DFT results

hybrid DFT (HSE06) predicts that Ge on N's site in wurtzite GaN (space group P63mc) (charge +2, spin 3/2, about C3v symmetry, nucleus: Ga with 3 N at 1.90 Å and 1 Ge at 2.41 Å, 2.41 Å from the atom with the most spin) has an e²qQ/h for ⁶⁹Ga of 58.4 MHz, an electric field gradient asymmetry parameter of 0.00, a Voronoi spin population of the atom of 0.111 electrons, a s-orbital spin population in the atom's PAW sphere of -0.008 electrons, a p-projected spin magnetization within the atom's PAW sphere of 0.051 electrons and a d-projected spin magnetization within the atom's PAW sphere of 0.030 electrons.